crystal & case & method & remark & segregation energy relative to a substitutional site in bulk Mo (negative = favorable segregation) [eV] \\
\hline
Ar at a Σ = 19 (116)[1-10] symmetric tilt GB in body-centred cubic Mo & solute swapped for a Mo atom 1.9 Å from the plane of the boundary, one per 0.61 nm² of boundary area & DFT (r2SCAN) & this method missed its lab check & -2.36 \\